Simulation summary

KLuO2 (potassium lutetium oxide) (P6_3/mmc, #194) | MACE-MPA-0 (machine-learned potential) | average volume per atom: 15.5 Å³ per atom
Bi2GaS4I (C2/m, #12) | GGA-PBEsol (remark: doubtful) | hole effective mass (harmonic mean over directions): 0.939 m_e